r2SCAN gives an argon interstitial defect (Arᵢ) in RuO₂ [P4₂/mnm] (under 1 bar of Ar, if no compound forms) (remark: not checked against measurements; run without spin, though r2SCAN would give the crystal moments; the small cell strains the interstitial, raising its energy) a log10 of the solubility in Ar atoms per host atom (100 °C) of -124.5, a log10 of the solubility in Ar atoms per host atom (400 °C) of -72.1 and a log10 of the solubility in Ar atoms per host atom (800 °C) of -47.8.
r2SCAN+rVV10 gives the reaction Ba* + 2 F* + 2 SiI4(g) → Ba vacancy + BaI2(g) + 2 SiFI3(g) at a top Ba atom (originally bonded to 7 F) on BaF₂(111) facet (1.48 nm² cell) (remark: this method missed its lab check on which materials etch) an overall reaction energy per atom removed of 4.13 eV.
HSE06 predicts that the oxygen vacancy with added fluorine near the interface between Al₂O₃ and (001) germanium (0.4 Å into the amorphous Al2O3 from interface 1, the upper (001) face of Ge against Al2O3) (remark: one site in one model; its depth differs with its charge) has a net spin moment (charge state -1) of 0.00 μB, a length of the F atom's shortest bond, to Al (charge state -1) of 1.730 Å and an intrinsic atomic orbital (IAO) charge of the F atom (charge state -1) of -0.57 e.
PBEsol on HSE06 geometries gives a Ga vacancy with added 2 H (charge +2; spin moment 1 μB; 2.3 Å into the amorphous InGa3Zn2O8 from the interface; nearest its centre are In at 1.5 Å, O at 1.7 Å and O at 1.9 Å) in a stack of bilayer of a-HfO₂ on top of a-InGa₃Zn₂O₈ (remark: atoms' shifts narrowly missed their lab check; one small model of the interface; includes a wider rearrangement of the stack; an unsure alignment; atoms move off their sites; the passivant doesn't stay bonded at the defect) an initial-state O 1s binding-energy shift caused by the defect (one atom 2.9 Å from the defect's centre, the higher in value of 2 sorts there) of 0.07 eV, an initial-state O 1s binding-energy shift caused by the defect (one atom 3.3 Å from the defect's centre) of 0.13 eV, an initial-state O 1s binding-energy shift caused by the defect (one atom 3.6 Å from the defect's centre) of 2.85 eV, an initial-state O 1s binding-energy shift caused by the defect (one atom 3.7 Å from the defect's centre) of 0.25 eV, an initial-state Zn 2p binding-energy shift caused by the defect (one atom 4.0 Å from the defect's centre) of 0.18 eV and an initial-state Ga 2p binding-energy shift caused by the defect (one atom 4.2 Å from the defect's centre) of -0.10 eV.
DD-PBE0 on HSE06 geometries predicts that Al on Hf's site next to a vacancy of O in HfO2 [Pca21] (charge 0, spin 1/2, on the O site with 4 Hf at a mean 2.18 Å, about C1 symmetry, nucleus: O with 4 Hf at 2.12 to 2.32 Å, 4.12 Å from the atom with the most spin) (remark: the electron may be partly the host's own; the sign means little, as η is near 1) has a quadrupole coupling eQVzz/h of ¹⁷O of -1.16 MHz.
r2SCAN-D4//ωB97X-D3(BJ) gives the initial complex formed between MoCl₃F and HF in the gas phase before protolytic cleavage to MoCl₂F₂ and HCl (triplet) (remark: not checked against measurements) an enthalpy at 298 K relative to the separated reactants of -33.0 kJ/mol.
PBE0-D3(BJ)/SMD//B3LYP-D4 gives acidic Ge–N hydrolysis of GeF₃-NH₂ (oxidized Ge nitride surface cluster) with H₃O⁺(aq) (3 further explicit waters, etchant at 1 mol/L, associative path) (remark: this method missed its lab check) a Gibbs energy of the fourth transition state relative to the separated reactants (Ge-N breaks and 2 H transfers, 25 °C) of 39.4 kJ/mol and a Gibbs energy of the product complex relative to the separated reactants (25 °C) of -54.4 kJ/mol.
ωB97X-D3(BJ) predicts that gaseous Rh(Me-amd)(C2H5)I(CO) (Me-amd: N,N'-dimethylacetamidinate) has a dipole moment of 6.59 D.